Computed values

Q: What does r2SCAN+rVV10 give for trigonal CaAu6Bi2 in P3m1?
A: The net moment is 0.0 μB/atom.

Q: What does phonons at Γ and the response to a field (r2SCAN) give for orthorhombic Na2Ga2GeS6 in Fdd2?
A: The static permittivity, as AMSET was given it is 8.4 and the polar phonon's effective energy is 27 meV.

Task: estimate the r2SCAN's bands fitted to HSE06's (with spin-orbit coupling) result for rhombohedral Pb3CdSe4 in R-3m.
Answer: band gap of the bands used, in HSE06 with spin-orbit coupling 0.43 eV

Q: What does a photodiode's simulation (drift-diffusion, with HSE06's gap and carriers and r2SCAN+rVV10's spectrum) give for ilmenite-type TlSbO3 in R-3 (remark: for evenly absorbed light, since the calculation absorbs none)?
A: The photodiode bandwidth is 3.53 GHz and the saturation current density is 1862.4 A/cm².